With r²SCAN+rVV10, we obtain for the reaction Hf(CH3CN)* + CH3CN(g) → Hf(CH3CN)2* at a top Hf atom (originally bonded to already come out onto the surface, 6.3 Å from its site, and has 6 F) on fluorinated monoclinic HfO2(-111), with 18.3 F per nm² (in a rebuilt form of the surface, 1.31 nm² cell) (remark: not checked against measurements; the surface has many rebuilt forms, and lower ones may exist; the surface is metastable, as it has a lower form) a ΔE$_{rxn}$ for the ligand-uptake step of -1.62 eV.
Calculations on the reaction LaH* + F* + H2(g) → LaH2* + HF(g) at a top La atom (originally bonded to 9 F) on LaF$_{3}$(0001) slab (1.33 nm² cell) with r²SCAN+rVV10 (remark: not checked against measurements) yield a ΔE$_{rxn}$ for the ligand-uptake step of 2.47 eV.
Calculations on the reaction Ti(hfac)3* + F* + Hhfac(g) → Ti(hfac)4* + HF(g) at a top Ti atom (originally bonded to 4 O and 2 F) on fluorinated anatase TiO2(101), with 10.3 F per nm² (1.16 nm² cell) with rev-vdW-DF2//r²SCAN+rVV10 (remark: not checked against measurements; a state may be metastable; crowded by its periodic images) yield a ΔE$_{rxn}$ for the ligand-uptake step of 0.80 eV.
With HSE06-D3(BJ)//r²SCAN+rVV10, we obtain for the reaction Mg(tfac)* + Htfac(g) → Mg(tfac)2* + H* (on O) (tfac = trifluoroacetylacetonate) at a top Mg atom (originally bonded to 5 O) on bare MgO(100) (1.41 nm² cell) (remark: not checked against measurements; a state may be metastable; crowded by its periodic images) a ΔE$_{rxn}$ for the ligand-uptake step of -1.37 eV.
Calculations on the reaction AlCl3* + TMEDA(g) → AlCl3(TMEDA)* (TMEDA = tetramethylethylenediamine) at a top Al atom (originally bonded to 3 O) on bare a-Al$_{2}$O$_{3}$ (1.11 nm² cell) with r²SCAN+rVV10 (remark: not checked against measurements; a state may be metastable; one patch of a glass that a learned potential made) yield a ΔE$_{rxn}$ for the ligand-uptake step of -1.11 eV.
Calculations on the reaction Sc(OCH3)2* + F* + CH3OH(g) → Sc(OCH3)3* + HF(g) at a top Sc atom (originally bonded to 5 F) on ScF3(100) at its fivefold site (1.62 nm² cell) with r²SCAN+rVV10 (remark: not checked against measurements; a state may be metastable) yield a ΔE$_{rxn}$ for the ligand-uptake step of 0.77 eV.
Calculations on the reaction Hf* + CO(g) → Hf(CO)* at a top Hf atom (originally bonded to 6 F) on HfF$_{4}$(100) slab (1.52 nm² cell) with r²SCAN+rVV10 (remark: not checked against measurements) yield a ΔE$_{rxn}$ for the ligand-uptake step of -0.56 eV.
With HSE06-D3(BJ)//r²SCAN+rVV10, we obtain for the reaction AlI2* + F* + HI(g) → AlI3* + HF(g) at a top Al atom (originally bonded to 5 F) on non-crystalline AlF$_{3}$ (1.39 nm² cell) (remark: not checked against measurements; a state may be metastable; one site of one small amorphous model) a ΔE$_{rxn}$ for the ligand-uptake step of 1.16 eV.
Calculations on the reaction Si* + F* + CH3OH(g) → Si(OCH3)* + HF(g) at a top Si atom (originally bonded to 3 O and 1 F) on alpha-cristobalite SiO$_{2}$ (101) surface bearing 4.9 F per square nanometre (1.63 nm² cell) with ωB97M-V//r²SCAN+rVV10 (remark: not checked against measurements) yield a ΔE$_{rxn}$ for the ligand-uptake step of 0.22 eV.
Calculations on the reaction HfI3* + F* + HI(g) → HfI4* + HF(g) at a top Hf atom (originally bonded to 6 F) on HfF$_{4}$(100) slab (1.52 nm² cell) with RPBE//r²SCAN+rVV10 (remark: not checked against measurements) yield a ΔE$_{rxn}$ for the ligand-uptake step of 0.53 eV.
With RPBE//r²SCAN+rVV10, we obtain for the reaction Sn(CH3COO)2* + CH3COOH(g) → Sn(CH3COO)3* + H* (on O) at a top Sn atom (originally bonded to 5 O) on bare r-SnO$_{2}$(110) (r = rutile) (1.29 nm² cell) (remark: not checked against measurements; a state may be metastable; sensitive to the slab's thickness) a ΔE$_{rxn}$ for the ligand-uptake step of 0.07 eV.
With rev-vdW-DF2//r²SCAN+rVV10, we obtain for the reaction Y* + Hacnac(g) → Y(acnac)* + H* (on O) (acnac = 4-iminopent-2-en-2-olate) at a top Y atom (originally bonded to 5 O) on bare bixbyite Y2O3(111) (1.94 nm² cell) (remark: not checked against measurements; a state may be metastable) a ΔE$_{rxn}$ for the ligand-uptake step of -2.01 eV.